| Crystal | Space group | System | Theory | Remark | Change in the fault energy per 1% of sites (estimated for a dilute random solution) [mJ/m²] |
|---|---|---|---|---|---|
| hexagonal titanium | P63/mmc | Ru substituting for Ti at the I2 intrinsic stacking fault on (0001) | r2SCAN | this method missed its lab check; a lower structure may be missing | -8.5 |